## orthorhombic Cs6TeBr4 (Cmcm, No. 63)
r2SCAN+rVV10 results
Cs 5p PDOS per atom integrated over occupied states: 6.0
DOS-weighted average of E − E_VBM over occupied Cs 5p states: -8.82 eV
Te 5s PDOS per atom integrated over occupied states: 1.9
DOS-weighted average of E − E_VBM over occupied Te 5s states: -8.80 eV
Te 5p PDOS per atom integrated over occupied states: 5.4
DOS-weighted average of E − E_VBM over occupied Te 5p states: -0.32 eV

## monoclinic Ba2PbPaS6 (P2_1/c, No. 14)
r2SCAN+rVV10 results
Ba 5p PDOS per atom integrated over occupied states: 6.0
band center ε_5p − E_F of occupied Ba states: -12.23 eV
Pb 6s PDOS per atom integrated over occupied states: 1.7
band center ε_6s − E_F of occupied Pb states: -7.41 eV
Pb 6p PDOS per atom integrated over occupied states: 1.7
Pa 6d PDOS per atom integrated over occupied states: 2.9

## Cr5Ge3 (I4/mcm)
r²SCAN results
Cr 3d PDOS per atom integrated over occupied states: 5.0
band center ε_3d − E_F of occupied Cr states: -2.38 eV
Ge 4s PDOS per atom integrated over occupied states: 1.4
band center ε_4s − E_F of occupied Ge states: -9.45 eV
Ge 4p PDOS per atom integrated over occupied states: 3.1
band center ε_4p − E_F of occupied Ge states: -3.88 eV

## tetragonal La4ScZn (P4/mmm, No. 123)
r²SCAN results
Zn 3d PDOS per atom integrated over occupied states: 9.9
band center ε_3d − E_F of occupied Zn states: -7.18 eV

## triclinic C2H6BiN9OS (P-1, No. 2)
r2SCAN+rVV10 results
Bi 6s PDOS per atom integrated over occupied states: 1.9
DOS-weighted average of E − E_VBM over occupied Bi 6s states: -9.07 eV
Bi 6p PDOS per atom integrated over occupied states: 1.5
DOS-weighted average of E − E_VBM over occupied Bi 6p states: -5.22 eV
C 2p PDOS per atom integrated over occupied states: 3.4
DOS-weighted average of E − E_VBM over occupied C 2p states: -5.43 eV

## monoclinic RhV3S8 (C2, No. 5)
r2SCAN+rVV10 results
Rh 4d PDOS per atom integrated over occupied states: 7.7
band center ε_4d − E_F of occupied Rh states: -3.58 eV
V 3d PDOS per atom integrated over occupied states: 3.7
band center ε_3d − E_F of occupied V states: -2.79 eV
S 3p PDOS per atom integrated over occupied states: 4.4
band center ε_3p − E_F of occupied S states: -3.31 eV

## orthorhombic Co3RhGa4 (Pmmm, No. 47)
r²SCAN results
Co 3d PDOS per atom integrated over occupied states: 8.0
band center ε_3d − E_F of occupied Co states: -1.82 eV
Rh 4d PDOS per atom integrated over occupied states: 8.4
band center ε_4d − E_F of occupied Rh states: -3.24 eV
Ga 4s PDOS per atom integrated over occupied states: 1.0
band center ε_4s − E_F of occupied Ga states: -7.89 eV

## Cs2ReBr5Cl (I4mm)
r2SCAN+rVV10 results
Cl 3p PDOS per atom integrated over occupied states: 5.5
DOS-weighted average of E − E_VBM over occupied Cl 3p states: -2.74 eV